Computed values

| compound | space group | case | functional | remark | result | experimental value |
|---|---|---|---|---|---|---|
| rhombohedral ordered In$_{0.25}$Ga$_{0.25}$Sc$_{0.5}$N | R3m | - | GGA-PBE | - | hole conductivity effective mass (directional harmonic mean) 0.548 m_e | - |
| tetragonal Sr$_{2}$HfSnO$_{6}$ | P4/m | - | GGA-PBEsol | - | hole conductivity effective mass (directional harmonic mean) 1.103 m_e | - |
| Mo2S2SeTe | P3m1 | - | r2SCAN+rVV10 | - | hole conductivity effective mass (directional harmonic mean) 0.989 m_e | - |
| trigonal ordered AlP$_{0.5}$As$_{0.5}$ | P3m1 | (11$\bar{2}$0) biaxial strain, ε = -4.5% | GGA-PBEsol | - | hole conductivity effective mass (directional harmonic mean) 0.393 m_e; E(ε) − E(0) 41.00 meV/atom; average in-plane stress (tensile positive) -6.360 GPa | - |
| monoclinic ScTaO$_{4}$ | P2$_{1}$ | (100) biaxial strain, ε = +4.5% | r2SCAN meta-GGA | - | hole conductivity effective mass (directional harmonic mean) 1.053 m_e | - |
| alpha-Ga$_{2}$O$_{3}$ | R$\bar{3}$c | - | GGA-PBEsol | - | hole conductivity effective mass (directional harmonic mean) 1.372 m_e | - |
| orthorhombic ordered Ge$_{0.4}$Si$_{0.6}$ | Imm2 | +0.5% [001] uniaxial strain | GGA-PBEsol | - | hole conductivity effective mass (directional harmonic mean) 0.166 m_e; E(ε) − E(0) 0.168 meV/atom; uniaxial stress σ (positive in tension) 0.555 GPa | - |
| monoclinic La$_{2}$ScAlO$_{6}$ | Pm | - | GGA-PBEsol | doubtful | hole conductivity effective mass (directional harmonic mean) 1.690 m_e | - |
| BiAlO3 | R3m | on the lattice of BiFeO3 | GGA-PBEsol | - | hole conductivity effective mass (directional harmonic mean) 1.429 m_e | - |
| willemite-II Si3N4 | I-43d | - | GGA-PBEsol | doubtful | hole conductivity effective mass (directional harmonic mean) 1.325 m_e | - |
| cubic CaTiO$_{3}$ | Pm$\bar{3}$m | same cell size and shape as CaSnO$_{3}$ | WC | doubtful | hole conductivity effective mass (directional harmonic mean) 1.276 m_e | - |
| ilmenite-type MnNiO$_{3}$ | R$\bar{3}$ | - | PBE+U | - | hole conductivity effective mass (directional harmonic mean) 1.335 m_e; maximum site-projected spin moment 2.925 Bohr magnetons | ordered moment = 2.2 μB (for Mn, neutron diffraction) |
| Pb2AlNbO6 | Pmm2 | - | GGA-PBEsol | - | hole conductivity effective mass (directional harmonic mean) 0.464 m_e | - |
| MgZn3O4 | R3m | -1.5% biaxial strain in the (10-10) plane | GGA-PBE | - | hole conductivity effective mass (directional harmonic mean) 0.582 m_e; E(ε) − E(0) 3.404 meV/atom; average in-plane stress (tensile positive) -2.791 GPa | - |
| monoclinic ordered Hf$_{0.5}$Zr$_{0.5}$S$_{2}$ | P2/m | (100) biaxial strain, ε = -1% | WC | - | hole conductivity effective mass (directional harmonic mean) 0.601 m_e | - |
| MgZn2O3 | P3m1 | +0.75% biaxial strain in the (10-10) plane | GGA-PBEsol | - | hole conductivity effective mass (directional harmonic mean) 0.724 m_e; E(ε) − E(0) 0.667 meV/atom; average in-plane stress (tensile positive) 1.343 GPa | - |